Simulation summary

We ran r²SCAN+rVV10 on Al5Sb3Te3 (space group Pmm2) and found that its formation energy is -0.36 eV/atom. When Hf2Ta3Si4 (space group P41212) is calculated with DFT (r2SCAN), the formation energy is -0.80 eV/atom. We ran DFT (r2SCAN) on TbPd5Sn (space group P4/mmm) and found that its formation energy is -0.74 eV/atom. When Cs2CoO3 (space group Cmce) is calculated with r²SCAN+U, the formation energy is -1.40 eV/atom. When Hf3P (space group I-4) is calculated with DFT (r2SCAN), the formation energy is -0.85 eV/atom. We ran r²SCAN+rVV10 on SmMoO4Cl (space group C2/m) and found that its formation energy is -2.76 eV/atom. When LiGe3P3 (space group Pmc21) is calculated with DFT (r2SCAN), the formation energy is -0.21 eV/atom. We ran DFT (r2SCAN) on CdAsP (space group I212121) and found that its formation energy is -0.15 eV/atom. We ran r²SCAN+rVV10 on Ga2Te5 (space group C2/m) and found that its formation energy is -0.28 eV/atom. We ran r²SCANh on Bi8Cd16Sb7PO48 (space group R3) and found that its formation energy is -1.39 eV/atom. We ran r²SCAN+rVV10 on Hg2NpO4 (space group P-1) and found that its formation energy is -1.83 eV/atom. When BiSb7Te12 (space group C2/m) is calculated with r²SCAN+rVV10, the formation energy is -0.15 eV/atom. We ran r²SCAN+rVV10 on Zr8ON2 (space group C2/m) and found that its formation energy is -1.34 eV/atom. We ran r²SCANh on Y27CN26 (space group Fm-3m) and found that its formation energy is -1.88 eV/atom. When Y16Hf4N20F (space group P-4) (treated as non-magnetic) is calculated with DFT (r2SCAN), the formation energy is -1.99 eV/atom. When Ca12IrV7O32 (space group P1) is calculated with DFT (r2SCAN), the formation energy is -2.93 eV/atom. We ran DFT (r2SCAN) on SrIr2Ga3 (space group Cmcm) and found that its formation energy is -0.64 eV/atom. We ran DFT (r2SCAN) on InSbO4 (space group P2/c) and found that its formation energy is -1.71 eV/atom. When Cu4TiS4 (space group I-42m) is calculated with DFT (r2SCAN), the formation energy is -0.74 eV/atom. We ran r²SCAN+rVV10 on YSeF (space group P21/m) and found that its formation energy is -3.22 eV/atom. We ran DFT (r2SCAN) on NiBe7Sn8As16 (space group I-4) and found that its formation energy is -0.22 eV/atom. When La4Au2O (space group Cmce) is calculated with r²SCAN+rVV10, the formation energy is -1.36 eV/atom. When CaBeO2 (space group I-42d) is calculated with DFT (r2SCAN), the formation energy is -2.91 eV/atom. When OsSbS (space group P21/c) is calculated with DFT (r2SCAN), the formation energy is -0.34 eV/atom. We ran hybrid DFT (HSE06) on BeZnSi2As4 (space group I-42m) and found that its formation energy is -0.25 eV/atom. We ran r²SCAN+rVV10 on Sc5Sb4S (space group I4/mmm) and found that its formation energy is -1.28 eV/atom. When Ti2Ge (space group P-62m) is calculated with r²SCAN+rVV10, the formation energy is -0.69 eV/atom. We ran r²SCAN+U+rVV10 on K2NiF4-type Rb2MgF4 (space group I4/mmm) (treated as non-magnetic) and found that its formation energy is -3.40 eV/atom. We ran r²SCANh on Al35GeAs18P18 (space group Pm) and found that its formation energy is -0.67 eV/atom. When MnRhAl2 (space group I4/mmm) is calculated with DFT (r2SCAN), the formation energy is -0.69 eV/atom. We ran DFT (r2SCAN) on Sc2VPd9 (space group P4/mmm) and found that its formation energy is -0.68 eV/atom. We ran DFT (r2SCAN) on HfCuSi (space group Pnma) and found that its formation energy is -0.65 eV/atom.